{"compound": "a-HfO2/a-InGa3Zn2O8 interface with a nearby oxygen vacancy", "system": "a-InGa3Zn2O8 side, 5.0 Å from interface 2, local coordination 2 Ga + 1 In", "method": "HSE06", "remark": "one site in one model; one charge is only metastable; a nearby site is lower; a lower state of another sort isn't counted; includes a wider rearrangement of the stack; not converged with the cell's size; a lower structure may be missing; this method missed its lab check", "ε(+2/+1) − E_VBM, a-InGa3Zn2O8 [eV]": 4.29, "trap level (+2/+1) below EC of a-InGa3Zn2O8 [eV]": -1.43, "ε(+2/+1) − E_VBM, a-HfO2 [eV]": 4.08, "trap level (+2/+1) below EC of a-HfO2 [eV]": 1.48}
{"compound": "interstitial-type H defect near the boundary of non-crystalline Al2O3 on non-crystalline InGa3Zn2O8", "system": "host a-InGa3Zn2O8, depth from interface 2: 5.5 Å, bonded neighbors: 1 O at q = +1, 2 Ga at q = -1", "method": "HISS", "remark": "one site in one model; one charge is only metastable; the same calculation in HSE06 missed its lab check", "ε(+1/0) − E_VBM, a-InGa3Zn2O8 [eV]": 6.33}